First-principles data

Compound & System & Theory & Remark & Height of the Fermi level above the conduction band bottom for rigid-band doping of the pure crystal to the same free-electron density [eV] & Fermi-level density of states N(EF) for the same number of electrons in rigid host bands [per eV per cm³] \\
\hline
HfS2 (P-3m1) with 1.04% of the S sites occupied by Br (3.1×10²⁰ cm⁻³) & bulk layered crystal, periodic array of neutral dopants, at the undoped r2SCAN+rVV10 lattice, no spin-orbit coupling & LAK on r²SCAN+rVV10 geometries & not checked against measurements & 0.072 & 7.1e+21 \\